Computed values

DFT-HSE06 gives a substitutional iodine atom (I(Si)) in diamond cubic Si (#227) (+2 charge state with 1 unpaired e⁻) (remark: from a small supercell, whose images affect the defect strongly) a distance from I to Si (the 3 nearest Si) of 2.77 Å, a stretching force constant between I and Si (the 3 nearest Si) of 0.6 eV/Å², a distance from I to Si (the 4th nearest Si) of 2.78 Å and a stretching force constant between I and Si (the 4th nearest Si) of 1.6 eV/Å².